First-principles data

## W2RhCo (space group I4/mmm)
HSE06 results
computed energy band gap: 0.0 eV

## Be3ZnSe4 (space group P-43m)
WC results
remark: doubtful: it includes the strain energy of another functional's geometry
formation energy from the elements: -0.8 eV per atom

## Y$_{2}$LuAlO (space group P4/mmm, tetragonal), P = 15 GPa
r2SCAN+rVV10 results
computed energy band gap: 0.0 eV

## LaCaNaBr$_6$ (space group P3, No. 143)
WC results
computed direct gap E$_g$,dir: 3.229 eV

## W$_5$HfTa$_2$ (space group Pmm2, No. 25)
r2SCAN results
mean atomic volume: 17 Å³/atom

## Ca2LaO6Ru (space group #2), on the lattice of Ba2LaRuO6
B3PW91 results
largest local spin magnetic moment μ$_{spin}$: 2.214 Bohr magnetons

## MoW$_3$N$_4$ (space group P$\bar{6}$m2, No. 187)
LAK results
mean atomic volume: 10 Å³/atom

## ZnIrNb (space group P$\bar{6}$m2, No. 187)
GAM results
minimum optical phonon frequency ω$_{min}$ at the Γ point (imaginary modes negative): -27.01 cm-1

## TeAsBr (space group P3m1)
rVV10 results
minimum optical phonon frequency ω$_{min}$ at the Γ point (imaginary modes negative): 72.44 cm-1

## Zn$_4$SnSe$_5$ (space group Imm2, No. 44), +0.5% equibiaxial strain in (001)
DD-RSH-CAM results
computed direct gap E$_g$,dir: 1.887 eV

## Zn$_4$NiRh$_2$ (space group I4/mmm, No. 139)
SevenNet-0 (machine-learned potential) results
compression modulus: 132 GPa

## Ir$_2$CaGe$_2$ (space group I4/mmm, No. 139)
PBEsol results
electronic DOS in a window of about ±0.2 eV centered on the Fermi energy: 0.282 states/eV per atom

## Pd$_4$VHf$_5$ (space group Cmmm, No. 65)
r2SCAN results
formation energy from the elements: -0.5 eV per atom

## Sc$_4$N$_3$ (space group Pm$\bar{3}$m, No. 221)
PBEsol results
intrinsic resistivity at 300 K: 36 uOhm cm

## dihafnium nitride (space group P$\bar{3}$m1, No. 164)
BEEF-vdW results
mean atomic volume: 16 Å³/atom

## AgYSr$_2$Se$_4$ (space group P2/m, No. 10), at 2 GPa
LDA results
computed direct gap E$_g$,dir: 1.108 eV

## V$_2$CSn (space group R$\bar{3}$m, No. 166)
LDA results
electronic DOS in a window of about ±0.2 eV centered on the Fermi energy: 0.965 states/eV per atom
Fermi velocity averaged over the Fermi surface: 3.057 10⁵ m/s

## FeNaS$_3$ (space group R$\bar{3}$, No. 148)
r2SCAN results
unit-cell edge length a: 5.957 Å
unit-cell parameter c: 18.65 Å
ρ: 3.043 g/cm³
average distance from each atom to its closest neighbor: 2.341 Å
minimum distance from Na to its nearest neighbors: 2.872 Å
largest Na–ligand distance in the first coordination shell: 3.371 Å

## AgCuSc$_2$ (space group P4/mmm, No. 123)
MACE-MPA-0 (machine-learned potential) results
formation energy from the elements: -0.3 eV per atom

## Al$_3$NPAs (space group Imm2, No. 44), at 2.5 GPa
r2SCAN0 results
computed direct gap E$_g$,dir: 2.197 eV

## IrV$_3$ (space group Fm$\bar{3}$m, No. 225)
PBEsol results
electron-phonon coupling constant λ: 0.390
electron MFP at room temperature: 5.811 nm

## Co$_2$W (space group Immm, No. 71)
PET-OMat-S (machine-learned potential) results
formation energy from the elements: 0.0 eV per atom

## Pt$_2$GeSi (space group Cm, No. 8), in the unit cell of Sn$_2$GeSi
HSE06 results
electronic DOS in a window of about ±0.2 eV centered on the Fermi energy: 0.385 states/eV per atom

## Zr$_2$CuN (space group R$\bar{3}$m, No. 166)
LDA results
formation energy from the elements: -1.1 eV per atom